DFT results

crystal, space group, case, method, result
tetragonal ZnBeGe₂N₄, I-4, Al_Zn center, r²SCAN with HSE06 band edges, trap level E_t − E_v (+1/0) 3.79 eV; trap depth E_c − E_t (+1/0) 0.04 eV
Al4SbAs3, P-43m, "Ho on Al's site, in the growth that favours it most", r²SCAN+rVV10 with HSE06 band edges, defect formation energy E^f for a mid-gap Fermi level 2.04 eV
cubic thoria, Fm-3m, "(111) face, outermost layer O, subsurface Th", r2SCAN, "calculated E_g,surf 4.78 eV"
cubic CaPd₃Ti₄O₁₂, Im-3, "(310) face, outermost layer 2 Pd (out of Pd₂Ti₂), subsurface 3 O, from the bulk band edges", r2SCAN, ionization potential (IP) 5.46 eV
wurtzite InSb, P63mc, "Mg on In's site, in the growth that favours it most", r²SCAN+rVV10 with HSE06 band edges, defect formation energy E^f for a mid-gap Fermi level 0.34 eV
trigonal cesium hexafluorohafnate, P-3m1, V_F center, DD-RSH-CAM, trap level E_t − E_v (+1/0) 10.20 eV; trap depth E_c − E_t (+1/0) 3.31 eV; trap level E_t − E_v (0/−1) 11.81 eV; trap depth E_c − E_t (0/−1) 1.70 eV
tetragonal Zr₃SiO₈, I-42m, Al_Si center, DD-RSH-CAM, trap level E_t − E_v (+1/−1) 1.57 eV; trap depth E_c − E_t (+1/−1) 5.18 eV
cubic ordered Mg₀.₁₂₅Cd₀.₈₇₅Te, F-43m, "F_Te center, crystallographic site 16e at (0.12, 0.12, 0.12), synthesis conditions most favoring the defect", r²SCAN+rVV10 with HSE06 band edges, charge-state +1 formation energy (E_F at the VB maximum) 1.29 eV; charge-state 0 formation energy (E_F at the VB maximum) 2.96 eV; charge-state -1 formation energy (E_F at the VB maximum) 3.77 eV
perovskite LaTmO₃, -, "(001) face, outermost layer 2 O, subsurface O", r2SCAN, surface energy 1.29 J/m²
rhombohedral Y₄Se₂S, R-3m, "(10-17) face, outermost layer Y₂Se, subsurface S", r²SCAN+rVV10, isotropic surface stress f (tensile positive) 1.1 N/m
orthorhombic LaCuGe₂, Cmcm, "(010) face, outermost layer La, subsurface Ge", r2SCAN, E_vac − E_F 2.24 eV
ZrOs2, P63/mmc, "(0001) surface, ending in Os over Zr and, on the other side, ending in Zr over 3 Os", r2SCAN, mean surface energy γ 2.91 J/m²; tensile surface stress averaged over both faces and all in-plane directions 2.4 N/m